First-principles data

- AgAl<sub>6</sub>Sr (space group No. 123): r2SCAN+SOC average volume per atom 21 A^3/atom
- ordered Ga<sub>0.25</sub>In<sub>0.75</sub>N (space group No. 31): HSE03 average volume per atom 14 A^3/atom
- Ga<sub>2</sub>Hf<sub>3</sub>Mo (space group No. 10): HSE average volume per atom 18 A^3/atom
- Ga<sub>2</sub>S<sub>4</sub>Te (space group No. 12): r2SCAN+D3(BJ) average volume per atom 23 A^3/atom
- N<sub>3</sub>TaTiV (space group No. 174): SevenNet-0 (machine-learned potential) average volume per atom 11 A^3/atom
- CuIn<sub>3</sub>Lu (space group No. 107): PET-MAD-S 1.6 (machine-learned potential) average volume per atom 22 A^3/atom
- Mn<sub>4</sub>RuTa (space group No. 216): r2SCAN+rVV10 average volume per atom 12 A^3/atom
- rock-salt BaO: TPSS average volume per atom 21 A^3/atom